First-principles data

S2Sn2SrTe (space group C2) was studied in RPA@r²SCAN (remark: doubtful: the cell and its end members may not have kept one structure), where its energy of mixing ΔE_mix (reference states: SrSn2Te3 and SrSn2S3, both in space group Immm) equals 40.26 meV/atom.